Calculated properties

tetragonal SrGa$_{2}$Te$_{4}$ [No. 97] was studied in r2SCAN+rVV10, where its electric field gradient V$_{zz}$ at Sr equals 1.24 ×10²¹ V/m², its asymmetry parameter η of the Sr EFG tensor equals 0.00, its Sr quadrupolar coupling magnitude equals 9.11 MHz, its highest nuclear quadrupole resonance frequency of strontium equals 1.52 MHz, its electric field gradient V$_{zz}$ at Ga equals 0.95 ×10²¹ V/m² and its asymmetry parameter η of the Ga EFG tensor equals 0.14.
rhombohedral K$_{4}$Y$_{3}$PuSe$_{8}$ [No. 166] was studied in r2SCAN+rVV10, where its electric field gradient V$_{zz}$ at Y equals 1.31 ×10²¹ V/m² and its asymmetry parameter η of the Y EFG tensor equals 0.14.